Simulation summary

Calculations on rhombohedral ZnIr2Sc4 in R-3m, rhombohedral with vdW-DF-C09 yield a density of states within about 0.2 eV of the Fermi level of 0.714 states/eV per atom.
Calculations on monoclinic Y3Te2Se2 in C2/m, monoclinic with r2SCAN meta-GGA yield a density of states within about 0.2 eV of the Fermi level of 0.278 states/eV per atom, a shear modulus (Hill average) of 29.92 GPa, a Young's modulus (Hill average) of 74.26 GPa, a Poisson's ratio (Hill average) of 0.241, a longitudinal speed of sound in a polycrystal of 4.024 km/s and a transverse speed of sound in a polycrystal of 2.350 km/s.
Calculations on rhombohedral Ge3Si4C3 in R3m, rhombohedral (+4.5% [11-20] uniaxial strain, lateral dimensions fixed) with r2SCAN meta-GGA yield a density of states within about 0.2 eV of the Fermi level of 0.104 states/eV per atom, an energy relative to the unstrained cell of 16.24 meV/atom and a uniaxial stress, positive in tension of 7.813 GPa.
With r2SCAN meta-GGA, we obtain for cubic NbBaF6 in Fm-3m, cubic (remark: doubtful: the average over energy may be far from the value at the Fermi level itself, and can even change the other way) a density of states within about 0.2 eV of the Fermi level of 1.842 states/eV per atom.
With r2SCAN+SOC, we obtain for cubic MgMnNb6 in Pm-3, cubic (remark: doubtful) a density of states within about 0.2 eV of the Fermi level of 0.714 states/eV per atom.
With r2SCAN meta-GGA, we obtain for hexagonal HfMgTe2 in P6_3/mmc, hexagonal a density of states within about 0.2 eV of the Fermi level of 0.025 states/eV per atom, a shear modulus (Hill average) of 37.63 GPa, a Young's modulus (Hill average) of 95.96 GPa, an elastic constant C11 of 108.0 GPa, an elastic constant C12 of 40.80 GPa and an elastic constant C13 of 56.05 GPa.
With MS2, we obtain for tetragonal AlMn3Cr2 in P4/mmm, tetragonal (+1.5% (100) biaxial strain) a density of states within about 0.2 eV of the Fermi level of 0.433 states/eV per atom.
With WC, we obtain for tetragonal AlMo6Si in P4/mmm, tetragonal a density of states within about 0.2 eV of the Fermi level of 0.853 states/eV per atom.
Calculations on tetragonal Al3Ir2Mn in P4/mmm, tetragonal (-2.4% (110) biaxial strain) with vdW-DF-cx yield a density of states within about 0.2 eV of the Fermi level of 0.433 states/eV per atom, a spin polarisation near the Fermi level of -70.18 % and a largest spin moment on one atom of 1.502 μB.
Calculations on tetragonal Pt3RuNb2Si4 in P-4m2, tetragonal (pressurized to 15 GPa) with LDA (VWN) yield a density of states within about 0.2 eV of the Fermi level of 0.524 states/eV per atom.
With DFT-LDA, we obtain for LuZn2 in P6/mmm a density of states within about 0.2 eV of the Fermi level of 0.623 states/eV per atom and a mean Fermi velocity of 5.611 10⁵ m/s.
Calculations on hexagonal Bi2SnTi6 in P-62m, hexagonal (lattice fixed to that of Zr6SnBi2) with r2SCAN meta-GGA yield a density of states within about 0.2 eV of the Fermi level of 1.039 states/eV per atom, a shear modulus (Hill average) of 13.00 GPa, a Young's modulus (Hill average) of 34.71 GPa, an elastic constant C11 of 51.39 GPa, an elastic constant C12 of 37.80 GPa and an elastic constant C13 of 18.13 GPa.
Calculations on Fe3Pt2Pd3 in P-4m2 (+4.5% biaxial strain in the (001) plane) with r2SCAN meta-GGA yield a density of states within about 0.2 eV of the Fermi level of 0.640 states/eV per atom, a spin polarisation near the Fermi level of -49.65 % and a largest spin moment on one atom of 3.303 μB.
Calculations on orthorhombic In5CdPd2 in Amm2, orthorhombic (pressurized to 2 GPa) with WC yield a density of states within about 0.2 eV of the Fermi level of 0.327 states/eV per atom.
With DFT (PBEsol), we obtain for rhombohedral RuAg in R-3m, rhombohedral a density of states within about 0.2 eV of the Fermi level of 1.297 states/eV per atom, a mean Fermi velocity of 3.725 10⁵ m/s and an energy relative to the P4/mmm structure of -104.9 meV/atom.
With HSE06 hybrid DFT, we obtain for tetragonal In3HgSr in I4mm, tetragonal (lattice fixed to that of SrCuIn3) a density of states within about 0.2 eV of the Fermi level of 0.221 states/eV per atom.
With r2SCAN meta-GGA, we obtain for trigonal In2CuAu2Co in P3m1, trigonal a density of states within about 0.2 eV of the Fermi level of 0.359 states/eV per atom, a spin polarisation near the Fermi level of -32.95 % and a largest spin moment on one atom of 1.688 μB.
With r2SCAN meta-GGA, we obtain for monoclinic Al5PtCo2Ag2 in C2/m, monoclinic a density of states within about 0.2 eV of the Fermi level of 0.420 states/eV per atom.
Calculations on monoclinic AuSbTe in C2/m, monoclinic with r2SCAN meta-GGA yield a density of states within about 0.2 eV of the Fermi level of 0.244 states/eV per atom.
With vdW-DF-cx, we obtain for cubic Ga2In6N in Fm-3m, cubic (lattice fixed to that of Sc6Ga2N) (remark: doubtful) a density of states within about 0.2 eV of the Fermi level of 0.281 states/eV per atom.
With r2SCAN+rVV10, we obtain for tetragonal ordered CoGa0.8Al0.2 in P4/mmm, tetragonal (remark: doubtful: the average over energy may be far from the value at the Fermi level itself, and can even change the other way) a density of states within about 0.2 eV of the Fermi level of 0.542 states/eV per atom.
With r2SCAN meta-GGA, we obtain for orthorhombic FeSr2O3H in Immm, orthorhombic a density of states within about 0.2 eV of the Fermi level of 0.181 states/eV per atom, a spin polarisation near the Fermi level of 24.22 %, a shear modulus (Hill average) of 58.75 GPa, a Young's modulus (Hill average) of 148.9 GPa, a largest spin moment on one atom of 3.299 μB and a Poisson's ratio (Hill average) of 0.267.
With r2SCAN meta-GGA, we obtain for Sc4TiCd5 in P4/mmm (+1% biaxial strain in the (110) plane, other dimensions held) a density of states within about 0.2 eV of the Fermi level of 0.787 states/eV per atom, a spin polarisation near the Fermi level of 2.40 % and a largest spin moment on one atom of 1.167 μB.
Calculations on orthorhombic BiCu in Pmma, orthorhombic (+1% (001) biaxial strain) with DFT-LDA (remark: doubtful) yield a density of states within about 0.2 eV of the Fermi level of 0.348 states/eV per atom.
With DFT (PBEsol), we obtain for monoclinic NiCo3Fe in P2_1/m, monoclinic (lattice fixed to that of FeCo3Pt) a density of states within about 0.2 eV of the Fermi level of 1.054 states/eV per atom, a spin polarisation near the Fermi level of -67.92 % and a largest spin moment on one atom of 2.738 μB.
Calculations on orthorhombic Pd5Mo3 in Pmm2, orthorhombic with r2SCAN-L yield a density of states within about 0.2 eV of the Fermi level of 0.775 states/eV per atom.
Calculations on hexagonal Al3Hg2IrHf3 in P-62m, hexagonal (pressurized to 12 GPa) with LAK yield a density of states within about 0.2 eV of the Fermi level of 0.276 states/eV per atom.
Calculations on orthorhombic ZnCuRuMg in Pmmm, orthorhombic (+3.6% (001) biaxial strain, out-of-plane dimension fixed) with HSE06 hybrid DFT yield a density of states within about 0.2 eV of the Fermi level of 0.263 states/eV per atom and a mean Fermi velocity of 7.086 10⁵ m/s.
With WC, we obtain for hexagonal NiRh2Mo3 in P-6m2, hexagonal a density of states within about 0.2 eV of the Fermi level of 0.972 states/eV per atom.
With rev-vdW-DF2, we obtain for Al4Bi2SeS in I-4m2 a density of states within about 0.2 eV of the Fermi level of 0.284 states/eV per atom.
Calculations on rhombohedral GeIrF6 in R-3, rhombohedral with DFT-LDA yield a density of states within about 0.2 eV of the Fermi level of 0.367 states/eV per atom.
Calculations on Si2CGe in C2/m with DFT (PBEsol) (remark: doubtful: a label or description may not fit the structure that was computed) yield a density of states within about 0.2 eV of the Fermi level of 0.263 states/eV per atom.